Calculated properties

otherwise H-covered Si(001)-2×1 with rebonded SB steps, reaction SiH3Cl(g) → SiH2Cl* + H* (dissociative adsorption) at the two atoms of the upper terrace's last dimer (bare Si and bare Si), 4.73 nm² cell; HSE06-D3(BJ)//r²SCAN+rVV10 with a CCSD(T) cluster correction (remark: not checked against measurements); energy of adsorption before reaction, with negative values for bound states: -0.36 eV; reaction energy from separated reactants to product: -2.21 eV
Si0.5Ge0.5(100)-(2×1), with one F on each dimer atom, etch step (*Si)2(*SiF)GeF + HF(g) → (*Si)2GeF2 + *SiHF (HF breaking the Ge-Si dimer bond), at a site where one Ge atom starts bonded to F at 1.74, Si at 2.40, Si at 2.41, Si at 2.46 Å, 1.22 nm² cell; rev-vdW-DF2//r²SCAN+rVV10 (remark: not checked against measurements; one random arrangement of the alloy); energy of adsorption before the reaction step (negative if bound): -0.49 eV
hydrogen-terminated germanium (110) with one Ge-H bond per top-layer atom, etch step (*Ge)(*GeH)2GeCl + H2O(g) → (*Ge)(*GeH)GeCl(OH) + *GeH2 (H2O breaking the Ge-Ge chain bond), A$_{cell}$ = 1.36 nm²; RPBE//r²SCAN+rVV10 (remark: not checked against measurements); energy change on adsorption of the intact reactant (negative if bound): -0.04 eV; product energy relative to the separated reactants: 1.85 eV
β-phase Si$_3$N$_4$(0001) at coverages of 6.0 NH$_2$ nm⁻² and 6.0 NH nm⁻², reaction N-WF3(NH2)2* + NH3 → N-WF2(NH2)3* + HF (co-reactant's ligand exchange; following N-H* + WF6 → N-WF5* + HF and then N-WF5* + NH3 → N-WF4(NH2)* + HF and then N-WF4(NH2)* + NH3 → N-WF3(NH2)2* + HF; the grafted W is bonded to one N of the surface; one surface proton has also moved), A$_{cell}$ = 1.50 nm²; RPBE//r²SCAN+rVV10 (remark: not checked against measurements; includes a rearrangement of the surface; other bonds change too); energy change on reactant adsorption (adsorbed minus separated): -0.07 eV
α-cristobalite SiO$_2$(101) with a single-silanol density of 4.9 nm⁻², reaction O-AlMe(OH)* + H2O → O-Al(OH)2* + CH4 (co-reactant's ligand exchange; following O-H* + AlMe3 → O-AlMe2* + CH4 and then O-AlMe2* + H2O → O-AlMe(OH)* + CH4; the grafted Al is bonded to one O and one OH of the surface), A$_{cell}$ = 1.63 nm²; HSE06-D3(BJ)//r²SCAN+rVV10 (remark: not checked against measurements; includes a rearrangement of the surface); energy change on reactant adsorption (adsorbed minus separated): -1.08 eV
bare Rh(111) facet, reaction TaCl5 → TaCl4* + Cl* (dissociative adsorption), in-plane supercell area 0.99 nm²; RPBE//r²SCAN+rVV10 (remark: not checked against measurements; its electronic state is in doubt; r2SCAN+rVV10's magnetism here may be an artefact); energy of adsorption before reaction, with negative values for bound states: -0.65 eV; reaction energy from separated reactants to product: -1.01 eV; E(product, best site found) − E(separated reactants): -1.11 eV
LaF$_3$ (0001), ligand transfer F* + SiHCl3 → Cl* + SiHFCl2, which hands Cl to a top La atom (originally bonded to 9 F), 1.33 nm² slab cell; r²SCAN+rVV10 (remark: not checked against measurements; other bonds change too); energy of adsorption before the reaction step (negative if bound): -0.76 eV; net reaction energy including product desorption, relative to the separated reactants: -0.63 eV; reaction energy to the adsorbed products, referenced to the separated reactants, excluding desorption: -1.15 eV; desorption energy of the gaseous reaction product: 0.52 eV
HfF$_4$ (100), ligand transfer F* + BF2Cl → Cl* + BF3, which hands Cl to a top Hf atom (originally bonded to 6 F), 1.52 nm² slab cell; HSE06-D3(BJ)//r²SCAN+rVV10 (remark: not checked against measurements); energy of adsorption before the reaction step (negative if bound): -0.61 eV; net reaction energy including product desorption, relative to the separated reactants: -0.46 eV; reaction energy to the adsorbed products, referenced to the separated reactants, excluding desorption: -0.58 eV; desorption energy of the gaseous reaction product: 0.12 eV